First-principles data

r2SCAN gives a Ga atom (bonded to 4 O; 3.63 Å from the defect) at an O vacancy (charge +2; the missing O was bonded to 2 Ga and 1 Zn; nearest metals Ga at 2.1 Å, Zn at 2.6 Å, Zn at 3.0 Å, Ga at 3.3 Å and Zn at 3.4 Å) in amorphous ternary oxide containing gallium and zinc in a mole ratio of 1 to 5 (remark: not checked against measurements; a learned potential made the glass; without the cell's charged background, about 0.2 eV higher per unit of positive charge; with the core hole its sign may differ) an initial-state contribution to the Ga 1s binding energy shift from the average over Ga atoms in the defect-free film of 0.10 eV and an initial-state gallium 1s core-electron binding energy minus that of the same atom without the defect of 0.07 eV.

DD-r²SCAN gives a cobalt-on-aluminum substitution in rhombohedral perovskite lanthanum aluminium oxide (lowest formation energy configuration for each q) (remark: not checked against measurements) a (0/−1) thermodynamic transition level above the valence band edge of 3.02 eV.

RPBE//r²SCAN+rVV10 gives the removal of one surface atom as IrF4(g) on Ir(111) surface with a quarter monolayer of fcc-hollow O ((2×2) ordered) after taking up 7.9 F per nm² (A = 1.02 nm² per surface cell) (remark: not checked against measurements; a rebuilt layer, which a real surface needn't reach; an upper bound) a lowest removal energy found among the sites, with any ligands supplied by the surface of 2.64 eV.

PBEsol gives a 4-atom Nb cluster on bare α-Al2O3(0001) (lowest form found, unreacted with the surface) (remark: the same calculation in r2SCAN+rVV10 missed its lab check; the program warned about an electronic state; the flat form isn't level) a cohesive energy per atom of the adsorbed cluster, including its bonding to the surface, vs. free atoms (positive = bound) of 5.46 eV.

r2SCAN gives a free-standing (100) nanofilm (thickness 3.15 nm) of platinum dialuminide (Fm$\bar{3}$m) (21-atomic-layer slab with two Al-terminated surfaces) a geometry-optimised interlayer separation (layers 1 and 2 from the top) of 1.307 Å, a geometry-optimised interlayer separation (layers 2 and 3 from the top) of 1.563 Å and a geometry-optimised interlayer separation (layers 3 and 4 from the top) of 1.478 Å.

HSE06 predicts that O vacancy close to the Ge(001)/GeO$_{2}$ interface (2.1 Å into the amorphous GeO2 from interface 1, total charge 0, reaction: Ge-Ge + HF → Ge-F + H-Ge) (remark: one path at one site in one model; the reactants have a lower arrangement; not checked against measurements) has a forward barrier height of 2.17 eV and a ΔE$_{rxn}$ of 0.57 eV.

HSE06 on r²SCAN geometries predicts that an O atom (bonded to 2 Ga; 3.11 Å from the defect) at an O vacancy (charge +2; the missing O was bonded to 2 Ga; nearest metals Ga at 2.7 Å, Ga at 2.7 Å, Ga at 2.9 Å, Ga at 2.9 Å and Ga at 3.4 Å) in amorphous ternary oxide containing indium and gallium in a mole ratio of 1 to 5 (remark: such values missed their lab check; a learned potential made the glass; includes a lasting rearrangement of the glass) has an oxygen-17 quadrupolar coupling C_Q of -6.58 MHz.

LC-ωPBE-D3(BJ)/SMD//B3LYP-D4 predicts that the aqueous cleavage of the Si-Ge bond of SiH3-GeH3 (a cluster model of SiGe) by water (helped by H3PO4) (3 further explicit waters, etchant at 1 mol/L, direct path with no adduct) (remark: this method missed its lab check) has a G(reactant complex) − G(separated reactants) at 25 °C of 27.2 kJ mol⁻¹, a Gibbs free energy of the first transition state (Si–O formation, Si–Ge cleavage and H transfer) relative to the separated reactants at 25 °C of 133.2 kJ mol⁻¹, a ΔG(INT) relative to isolated reactants (bond cleaved, new group on central atom, T = 25 °C) of 123.9 kJ mol⁻¹ and a ΔG of the product complex vs. separated reactants (25 °C) of -28.6 kJ mol⁻¹.

DD-PBE0 on HSE06 geometries gives an iron-on-hafnium substitution in hafnon (hafnium(IV) silicate) (charge -2, spin 2, about D2d symmetry, nucleus: Fe with 8 O at 2.16 to 2.39 Å, part of the defect and with the most spin) an atomic spin population (Voronoi partitioning) of 3.775 electrons.

RPBE//r²SCAN+rVV10 predicts that the reaction O-H* + TiI4 → O-TiI3* + HI (first ligand exchange) on hydroxylated anatase TiO2(001), with 4.7 terminal OH per nm² (1.28 nm² cell) (remark: r2SCAN+rVV10 missed its lab check on barriers; a lower path may exist; the saddle may be that of another motion) has a kinetic barrier, largest minimum-to-TS energy rise of 0.73 eV, a ΔE‡ measured from the infinitely separated reactants of 1.22 eV, a barrier of the reverse reaction, largest rise from a local minimum to a saddle point of 0.59 eV and a ΔE‡_overall, largest rise from any state to a subsequent one, desorption step included of 1.22 eV.

r2SCAN predicts that P_Ru in a-Ru$_{50}$Ti$_{50}$ (average over sites) (remark: this method missed its lab check; a learned potential made the glass; sites were chosen for an easy hop of the host's atom) has a Q − Q$_{self}$ for the vacancy hop, with Ru as the self-diffusing atom (barrier difference less binding) of -0.36 eV.

r²SCAN-D4/SMD//B3LYP-D4 with no outer waters gives the aqueous conversion of [Zr(C2H4NO2)(OH)2(H2O)3]⁺ (pentagonal bipyramidal, singlet, ligand bound by 1 amine N and 1 carboxyl O) to [Zr(C2H5NO2)(OH)3(H2O)2]⁺ (octahedral, singlet, ligand bound by 1 carboxyl O, protonated at amine N) (balanced by liquid water; ligand, in any protonation state: glycinate) (remark: not checked against measurements) a standard Gibbs energy change at 25 °C of -3.5 kJ mol⁻¹.